HSE06 run on BaZrAs2O8 (C2/m, No. 12) finished: mean distance from the Zr site to its 6 nearest neighbours = 2.078 Å